Calculated properties

compound; space group; system; theory; remark; result
La₂H₅; I4₁/amd, no. 141; (110) surface, 9.7 Å film; LDA; -; density of states within about 0.2 eV of the Fermi level 0.265 states/eV per atom
Ag₂Cd₄InGaSe₈; Amm2, no. 38; -; HSEsol; doubtful: it includes the strain energy of another functional's geometry; energy of mixing from AgCd2GaSe4 and AgCd2InSe4 in the I-42m structure 3.003 meV/atom
Cd₃Ga₂HfO₈; P1, no. 1; Cu-for-Cd substitution (site 3 of 3), 1 in 6; PBEsol; doubtful: it relaxed to a cell whose proportions differ from the given one's by over 8%; "net spin moment of the cell 1 μB; largest spin moment on one atom 0.568 μB"
Fe₅Sn; P3̄m1, no. 164; (101̄0) surface, 10.6 Å film; HSE06; doubtful: it includes the strain energy of another functional's geometry; surface energy 1.9 J/m2
MoVS3Te; P-6m2; Re substituting for Mo (next to 6 S), 1 in 6; PBEsol; doubtful: it includes the strain energy of another functional's geometry; substitution energy 1.2 eV
Ir₂ZnAl; P4/mmm, no. 123; Mn-for-Ir substitution, 1 in 16; PBEsol; -; substitution energy 0.8 eV
CaPd₂Ag₄; I4/mmm, no. 139; neutral Ag on the Pd site, 28-atom cell, from the pure elements; LDA; doubtful: it includes the strain energy of another functional's geometry; formation energy 0.1 eV
Na₂NiFeF₇ weberite; -; In-for-Ni substitution, 1 in 4; HSE06; not the ground state; "calculated widest gap near the Fermi level 3.114 eV; calculated gap between filled and empty levels 0.000 eV; net spin moment of the cell 25 μB; largest spin moment on one atom 4.132 μB"